Task: estimate the DFT (LDA) result for orthorhombic Na2Cd3Se2S2 (Cmm2) (remark: doubtful: it includes the strain energy of another functional's geometry).
Answer: mixing enthalpy with respect to P-43m Na2Cd3S4 and P-43m Na2Cd3Se4 -0.506 meV per atom